Compound  Functional  Remark  Grain boundary energy [J/m2]
the asymmetric 55.9° tilt grain boundary about [110], (-1 1 11)/(-7 7 5) in fcc Cu  RPBE  not checked against measurements; a lower structure may exist; sensitive to the k-points  0.46